Calculated properties

Formula	Space group	Case	Theory	Density of states N(E) averaged over approximately EF ± 0.4 eV [states/eV per atom]
C16H8Br8GaS4Se8	C2/c	+0.5% uniaxial strain along [001]	r2SCAN+D3(BJ)-ATM	0.069